r2SCAN+rVV10 predicts that Li2PbPuBr8 (P-1, #2) has a V/N of 31 A^3/atom.
r2SCAN+rVV10 predicts that TlSnBr5 (C2/c, #15) has a V/N of 33 A^3/atom.
r2SCAN predicts that PaNp2O6 (Immm, #71) has a V/N of 14 A^3/atom.
r2SCAN+U predicts that Sr2YbCu2O4Cl2 (I4/mmm) has a V/N of 15 A^3/atom.
r2SCAN+rVV10 gives Tl3Y2BiS6 (C2/m, #12) a V/N of 26 A^3/atom.
r2SCAN predicts that Zr6AlO (R-3) has a V/N of 20 A^3/atom.
r2SCAN predicts that Hf6CoCu (I4/mmm) has a V/N of 19 A^3/atom.
r2SCAN+rVV10 gives InSnS2Br (P21/m, #11) a V/N of 28 A^3/atom.
r2SCAN gives ZrInSn2 (P4/mmm, #123) a V/N of 24 A^3/atom.
r2SCAN predicts that ZrVCo (Imma) has a V/N of 15 A^3/atom.
r2SCAN predicts that Lu3B5O12 (Pmna, #53) has a V/N of 9 A^3/atom.
r2SCAN+rVV10 gives Pa2Se5 (C2/c, #15) a V/N of 25 A^3/atom.